Calculated properties

Within r²SCAN, an unsupported 1.28-nm-thick nanosheet with (100) faces, made of NiSi (nickel silicide) in Pnma, #62 (slab of 20 atomic layers cleaved to leave Si 0.87 Å above the underlying Ni plane on each face, upper face carrying an ordered array of 5.4 Cl adatoms per nm²) is found to have a Fermi-level DOS normalized per conductor atom of 0.376 states/(eV atom).
Random substitution of tungsten by gallium in W in Im$\bar{3}$m, #229 (concentration of 12.0 per 100 host sites) was studied in LDA on PBEsol geometries, where its density of states at the Fermi level equals 0.48 states/(eV atom).